Sr₃In₅ in Cmcm, no. 63 was studied in DFT-r2SCAN, where its states at the Fermi level equals 0.28 per eV per atom.

Au6In2Sn in C2/m was studied in DFT-r2SCAN, where its states at the Fermi level equals 0.29 per eV per atom.

Within DFT-r2SCAN, Ca3Ir4Ge4 in Immm is found to have a states at the Fermi level of 0.39 per eV per atom.

HfNbMo₁₄ in Cmmm, no. 65 was studied in DFT-r2SCAN, where its states at the Fermi level equals 0.50 per eV per atom.

Within DFT-r2SCAN, titanium silicon carbide in P6₃/mmc, no. 194 is found to have a states at the Fermi level of 0.36 per eV per atom.

Within DFT-r2SCAN, RhZn in Pm-3m, no. 221 is found to have a states at the Fermi level of 0.47 per eV per atom.

Within DFT-r2SCAN, SrZr₅N₇ in Cmcm, no. 63 is found to have a states at the Fermi level of 0.13 per eV per atom.

Cu₂Ga₃ in C2/c, no. 15 was studied in DFT-r2SCAN, where its states at the Fermi level equals 0.30 per eV per atom.

Within DFT-r2SCAN, La3CoIn3Sn2 in P-62m is found to have a states at the Fermi level of 0.33 per eV per atom.

Within r2SCAN+rVV10, K₂Sc₂Bi₂S in I4/mmm, no. 139 is found to have a states at the Fermi level of 0.18 per eV per atom.

Within DFT-r2SCAN, La₂Ni₂Al in Immm, no. 71 is found to have a states at the Fermi level of 0.75 per eV per atom.

Within DFT-r2SCAN, La₃Ru₄Ge₄ in I-43m, no. 217 is found to have a states at the Fermi level of 0.84 per eV per atom.

Hf2Ru5B2As in P4/mbm was studied in DFT-r2SCAN, where its states at the Fermi level equals 0.30 per eV per atom.

Within DFT-r2SCAN, ordered Zr₀.₂₅Ti₀.₇₅V₂ in Cm, no. 8 is found to have a states at the Fermi level of 1.54 per eV per atom.

Within DFT-r2SCAN, In₆SbO₁₂ in R-3, no. 148 is found to have a states at the Fermi level of 0.41 per eV per atom.

Within DFT-r2SCAN, CaScSi2 in Amm2 is found to have a states at the Fermi level of 0.56 per eV per atom.